Computed values

* hexagonal Pr$_3$TiSb$_5$ (space group P6$_3$/mcm, #193), (0001)-oriented surface, outermost layer TiSb$_2$, subsurface Pr$_3$Sb$_3$: r2SCAN+rVV10 work function 4.1 eV
* perovskite-type CeRh$_3$B, (110)-oriented surface, outermost layer half a layer of Rh, subsurface CeRhB: DFT (r2SCAN) work function 3.6 eV
* D03-ordered Fe$_3$Al, (110)-oriented surface, outermost layer Fe$_3$Al, subsurface Fe$_3$Al: DFT (r2SCAN) work function 4.8 eV
* orthorhombic MgTi$_3$N$_4$ (space group Cmmm, #65), (010)-oriented surface, outermost layer Ti$_2$N$_2$, subsurface MgTiN$_2$: DFT (r2SCAN) work function 2.9 eV
* orthorhombic ScCo$_2$CP (space group Cmcm, #63), (001)-oriented surface, outermost layer ScP, subsurface Co: DFT (r2SCAN) work function 3.5 eV
* Mn$_3$PtN antiperovskite, (100)-oriented surface, outermost layer Mn$_2$N, subsurface MnPt: DFT (r2SCAN) work function 3.5 eV
* cubic Sr$_8$Rh$_5$ (space group Pm$\bar{3}$m, #221), (110)-oriented surface, outermost layer Sr$_3$Rh$_2$ (out of Sr$_4$Rh$_2$), subsurface Sr$_4$Rh$_3$: DFT (r2SCAN) work function 2.5 eV
* YScAl4 (space group F-43m), (100) surface, ending in Sc over 2 Al: DFT (r2SCAN) work function 3.2 eV
* U4Tc7Si6 (space group Im-3m), (110) surface, ending in U2TcSi2 over 2 Tc: DFT (r2SCAN) work function 3.4 eV
* La8GeSe3S4 (space group R-3m), (0001) surface, ending in 4 S over 4 La: r2SCAN+rVV10 work function 5.5 eV
* Mn4Co5Ga (space group P4/mmm), (001) surface, ending in Co over Mn, Co, Mn, Co, Mn, Co and Mn: DFT (r2SCAN) work function 4.0 eV
* cubic Co$_{21}$Ga$_2$B$_6$ (space group Fm$\bar{3}$m, #225), (110)-oriented surface, outermost layer Co$_7$Ga$_2$B$_2$, subsurface Co: DFT (r2SCAN) work function 4.7 eV
* ErZn2 (space group Imma), (101) surface, ending in 2 Zn over 2 Zn: DFT (r2SCAN) work function 3.7 eV
* Ba8Ni6N7 (space group C2/c), (010) surface, ending in 2 Ba over 2 N: DFT (r2SCAN) work function 2.3 eV
* CaNi5 (space group P6/mmm), (10-11) surface, ending in CaNi2 over Ni: DFT (r2SCAN) work function 3.5 eV
* orthorhombic Ba$_7$Al$_4$Sb$_9$ (space group Pmmn, #59), (110)-oriented surface, outermost layer Al, subsurface Sb: r2SCAN+rVV10 work function 4.2 eV
* 6H-BaRuO3 (space group P63/mmc), (10-11) surface, ending in Ba2O6 over Ru: DFT (r2SCAN) work function 3.8 eV
* Ti2Pt2AlSb (space group I-42d), (101) surface, ending in half a plane of Pt over TiSb: DFT (r2SCAN) work function 4.2 eV
* monoclinic Ca$_3$Ag$_3$Al (space group C2/m, #12), (20$\bar{1}$)-oriented surface, outermost layer Ca, subsurface Ca and Ag: DFT (r2SCAN) work function 2.7 eV
* B20 FeSi, (111)-oriented surface, outermost layer half a layer of Fe, subsurface 3 Si: DFT (r2SCAN) work function 4.5 eV
* BaBiO3 (space group Pm-3m), (210) surface, ending in half a plane of BiO2 over BaO: DFT (r2SCAN) work function 4.2 eV
* monoclinic Pd$_3$Te$_4$ (space group C2/m, #12), (20$\bar{1}$)-oriented surface, outermost layer Te, subsurface Pd: DFT (r2SCAN) work function 4.9 eV
* orthorhombic Hf$_4$Al$_{11}$Si (space group Pmmm, #47), (010)-oriented surface, outermost layer Hf$_2$Al$_6$, subsurface Hf$_2$Al$_5$Si: DFT (r2SCAN) work function 4.2 eV
* orthorhombic Ca$_2$ZnSi$_3$ (space group Fmmm, #69), (111)-oriented surface, outermost layer 2 Si, subsurface 2 Ca: DFT (r2SCAN) work function 4.0 eV